{"compound": "BaSrAgGe", "space_group": "F-43m", "method": "r2SCAN", "Ba 5d partial density of states at the Fermi level per eV per Ba atom": 0.47, "Sr 4d partial density of states at the Fermi level per eV per Sr atom": 0.48, "Ag 4d partial density of states at the Fermi level per eV per Ag atom": 0.048, "Ge 4s partial density of states at the Fermi level per eV per Ge atom": 0.017, "Ge 4p partial density of states at the Fermi level per eV per Ge atom": 1.51}
{"compound": "ScHfAu₂Ga₂", "space_group": "P-6m2", "method": "r2SCAN", "⟨ε2^inter⟩ (800–2500 nm)": 25}